Computed values

AlB2 (P6/mmm); mBEEF; near-Fermi-level density of states (DOS, window half-width ≈ 0.4 eV): 0.121 states/eV per atom
titanium monoselenide (#194), -1% uniaxial strain parallel to [0001]; DFT (LDA); lowest optical-branch frequency at the BZ center (negative for an imaginary mode): 179.9 cm^-1
LiCaTeI (#160); PET-OMat-S+D3(BJ) (machine-learned potential); elastic constant C44: 2.39 GPa; Poisson's ratio (Voigt–Reuss–Hill average): 0.416; polycrystalline longitudinal elastic wave velocity vl: 2.550 km s⁻¹; polycrystalline shear wave velocity: 0.969 km s⁻¹; ΘD (elastic): 97.25 K
AgSe₂O₅ (#15); rVV10; incompressibility: 26 GPa